First-principles data

compound & space group & system & theory & E_vac − E_VBM [eV] \\
\hline
lithium gallate (LiGaO₂) & P4/mmm & (110) facet, 6.4 Å film & PBE & 5.58 \\